compound  symmetry  system  functional  remark  result
tetragonal GeSi₂  I4₁/amd  (110) face, hydrogen-terminated film, 12.4 Å thick  DFT (LDA)  -  ionization energy 4.83 eV
tetragonal Zr₂TaFe  P4mm  (110) face, 4.4 Å thick  DFT-PBEsol  -  specific surface energy 1.87 J m⁻²
TiRh2Al3  P4/mmm  (110) surface, 4.2 Å film  PET-OMAD-S (machine-learned potential)  -  specific surface energy 1.90 J m⁻²
monoclinic Cs₂PtIClBr₂  Pm  -  DFT-r2SCAN  -  theoretical energy gap 1.88 eV
MgCd4S2Se3  Cm  P substituting for S (next to 4 Cd), 1 in 6  DFT-r2SCAN  -  unit-cell edge length a 7.316 Å; b lattice parameter 4.225 Å; c lattice constant 17.56 Å; ⟨d⟩ from the doped site to its 4 NNs 2.507 Å; lattice volume change on a per-atom basis -0.027 %
orthorhombic Ba₂ZnBiSb  Cmc2₁  -  vdW-DF-cx  doubtful: it includes the strain energy of another functional's geometry  formation energy referenced to the Cmc21 phases of Ba₂ZnBi₂ and Ba₂ZnSb₂ -1.290 meV/atom
Ba2Sr2HfTiS8  Amm2  -  MACE-MPA-0 (machine-learned potential)  doubtful: the cell and its end members may not have kept one structure  formation energy referenced to the I4mm phases of BaSrTiS₄ and BaSrHfS₄ -3.007 meV/atom
tetragonal Y₂PtAl  P4/mmm  -  DFT (LDA)  -  D(E) averaged from about 0.2 eV below to about 0.2 eV above EF 0.417 states/eV per atom; average band velocity magnitude at EF 4.749 10⁵ m/s
CuC2N3  Cmcm  Ir substituting for Cu, 1 in 6  r2SCAN+D3(BJ)  -  ΔE_sub 2.86 eV
triclinic Sc₄Nb₆Ge₅As  P1  mid pair  DFT-HSE06  -  D(E) averaged from about 0.4 eV below to about 0.4 eV above EF 0.404 states/eV per atom
Ta3Mo  Immm  (010) surface, 9.2 Å film  DFT-r2SCAN  -  mean nearest-neighbour distance 2.727 Å; height difference between the highest and lowest nuclei in the film 6.867 Å; shortest interatomic distance 2.707 Å
hexagonal Pd₂Ge  P6̄2m  -  SCAN  -  D(E) averaged from about 0.4 eV below to about 0.4 eV above EF 0.241 states/eV per atom
monoclinic HfSnSe₂Te₂  C2/m  -  DFT (LDA)  -  D(E) averaged from about 0.2 eV below to about 0.2 eV above EF 0.427 states/eV per atom
tetragonal MoNiCu₂  P4mm  -  DFT-PBEsol  -  D(E) averaged from about 0.2 eV below to about 0.2 eV above EF 0.684 states/eV per atom; average band velocity magnitude at EF 3.638 10⁵ m/s; GH 87.19 GPa; Hill-averaged Young's modulus 229.6 GPa; elastic stiffness c11 357.4 GPa; elastic stiffness c12 116.7 GPa
monoclinic LaTaN₂O  P2₁/m  -  DFT-PBEsol  -  formation energy from the elements -1.98 eV atom⁻¹
monoclinic MgSnGe₂O₆  C2/c  (001) face, 8.0 Å thick  DFT-HSE06  -  theoretical direct band gap 3.701 eV
monoclinic CdHg₂Te₃  Cc  (010) face, 20.7 Å thick  N12  doubtful: it includes the strain energy of another functional's geometry  specific surface energy 0.13 J m⁻²
Sb₂SSeTe  -  neutral S monovacancy (site 1 of 2) in a sheet, supercell of 20 atoms  HSEsol  -  EA 4.33 eV
rhombohedral NbBSe  R3̄m  2D sheet, 1-layer slab  vdW-DF-C09  -  theoretical energy gap 0.00 eV
tetragonal CrMnPd₆  P4/mmm  Cu incorporated on the Mn sublattice, on 1 of 4 sublattice sites  DFT-r2SCAN  -  D(E) averaged from about 0.4 eV below to about 0.4 eV above EF 1.080 states/eV per atom; near-EF spin polarization 22.14 %; cell spin magnetic moment 28.42 μ_B; maximum spin magnetic moment on a single atom 4.337 μ_B
hexagonal Sr₃CoC₃N₃  P6₃/m  -  DFT-HSE06  -  unit-cell edge length a 8.661 Å; c lattice constant 5.401 Å; density 3.784 g/cm^3; mean nearest-neighbour distance 1.676 Å; average N nearest-neighbor distance 1.228 Å
monoclinic Ba₂ZnNAs  P2₁/m  -  DFT-r2SCAN  -  average volume per atom 26.2 A^3/atom
hexagonal MgFe₆P₄  P6̄m2  -  DFT (LDA)  -  D(E) averaged from about 0.4 eV below to about 0.4 eV above EF 1.054 states/eV per atom
monoclinic Sc₄Ni₄GaSi₃  P2/m  -  DFT-HSE06  -  theoretical energy gap 0.00 eV
monoclinic C₃Sn₃Si₂  Cm  -  PBEsol+D3(BJ)  -  orientationally averaged effective hole mass (harmonic average) 0.278 m₀
cubic Fe₃Pt  Pm3̄n  neutral Fe antisite on the Pt site, 32-atom host supercell, Fe-rich regime  DFT-r2SCAN  -  energy of formation 0.09 eV
tetragonal K₂NbCl₆  P4/mnc  Br incorporated on the Cl sublattice (1-fold site), on 1 of 24 sublattice sites  DFT-PBEsol  -  D(E) averaged from about 0.4 eV below to about 0.4 eV above EF 0.771 states/eV per atom
triclinic Ag₂HPS₄  P1  Ge incorporated on the P sublattice, on 1 of 4 sublattice sites  DFT-r2SCAN  -  ΔE_sub 0.59 eV
orthorhombic CoCuInBi  Pmc2₁  (010) face, 5.5 Å thick  HISS  doubtful  near-EF spin polarization 9.44 %
Mg5In4Al  P4/mmm  (110) surface, 4.5 Å film  PET-OMAD-S (machine-learned potential)  -  specific surface energy 0.64 J m⁻²
orthorhombic Ru₂IrCo₃  Amm2  In incorporated on the Ru sublattice (site 1 of 2), on 1 of 12 sublattice sites  DFT-PBEsol  -  D(E) averaged from about 0.4 eV below to about 0.4 eV above EF 1.336 states/eV per atom; near-EF spin polarization 2.21 %; cell spin magnetic moment 10.71 μ_B; maximum spin magnetic moment on a single atom 0.745 μ_B
orthorhombic TiW  Cmme  (110) face, 7.7 Å thick  DFT-PBEsol  -  theoretical energy gap 0.00 eV